orthorhombic TaIr₃O₈ [Cmmm] was studied in hybrid DFT (HSE06), where its calculated band gap equals 0.00 eV.